Simulation summary

Calculations on substitutional Ga on the Ru site in amorphous Ru72B28 (site-averaged) with PBEsol on r2SCAN geometries (remark: not checked against measurements; a learned potential made the glass; some hops end in hardly any well; only 2 sites gave a value; sites were chosen for an easy hop of the host's atom) yield an activation barrier for a jump into an adjacent vacant Ru site of 0.46 eV.